{"compound": "CaSeO3", "space_group": "P21/c, #14", "system": "CB electrons", "method": "HSE06 + SOC", "S (600 K, doping 1e+18 cm⁻³) [μV K⁻¹]": -674, "S (600 K, doping 1e+19 cm⁻³) [μV K⁻¹]": -476, "S (600 K, doping 1e+20 cm⁻³) [μV K⁻¹]": -280, "S (600 K, doping 1e+21 cm⁻³) [μV K⁻¹]": -113}